crystal & space group & case & method & result \\
\hline
Cu$_2$O$_{11}$Ta$_4$ & C2/c & (10-1) slab & r²SCAN+U & surface energy 1.01 J/m² \\
beta-In$_2$S$_3$ & - & temperature: 900, bands: hse06, carriers: holes, doping: 19 & AMSET without the carriers' screening of phonons (r²SCAN's bands fitted to HSE06's, with spin-orbit coupling) & mobility of holes at 900 K by AMSET 1 cm²/(V s); mobility of holes at 900 K by AMSET along the second-best axis 1 cm²/(V s); share of polar phonons in the pure crystal's scattering of holes at 900 K 94 %; rate at which polar phonons scatter holes in the pure crystal at 900 K 541.0 per ps; mobility with 10¹⁹ holes per cm³ at 900 K by AMSET 1 cm²/(V s); conductivity with 10¹⁹ holes per cm³ at 900 K by AMSET 1 S/cm \\
MoRuV$_2$ & Fm-3m & - & r2SCAN meta-GGA & net moment 0.00 μB per atom \\
HLi$_4$Si$_2$ & Cmmm & - & r2SCAN meta-GGA & volume 13.0 Å³ per atom \\
CoGe$_2$Y & Cmcm & - & r2SCAN meta-GGA & phonon-limited resistivity at 300 K along the best direction in r2SCAN 14.23 μΩ cm; ratio of the highest to the lowest resistivity by direction in r2SCAN 4.30; phonon-limited resistivity at 77 K by Ziman's formula in r2SCAN 3.48 μΩ cm; rise of the phonon-limited resistivity with temperature at 300 K in r2SCAN 0.359 % per K; Drude lifetime of the electrons at 300 K in r2SCAN 10.8 fs; plasma energy in r2SCAN 4.65 eV \\
Mg$_3$S$_4$V & P6$_3$/mmc & - & HSE06 hybrid DFT & computed band gap 3.32 eV \\
CSe$_2$ & Cmce & (100) slab & r²SCAN+rVV10 & ionization potential 6.05 eV \\
GeSn$_2$Te$_3$ & P3m1 & temperature: 300 & Boltzmann equation in PET-MAD, on a structure that the potential relaxed and DFT didn't & mean lattice thermal conductivity at 300 K by the Boltzmann equation in a learned potential 1.17 W/(m K); lattice thermal conductivity in its best direction at 300 K by the Boltzmann equation in a learned potential 1.34 W/(m K); lattice thermal conductivity in its worst direction at 300 K by the Boltzmann equation in a learned potential 0.83 W/(m K); ratio of the best direction's lattice thermal conductivity to the worst's at 300 K by the Boltzmann equation in a learned potential 1.61; mean lattice thermal conductivity with one isotope of each element at 300 K by the Boltzmann equation in a learned potential 1.18 W/(m K); mean width of the phonons, as a share of their frequency, at 300 K by the Boltzmann equation in a learned potential 3.64 % \\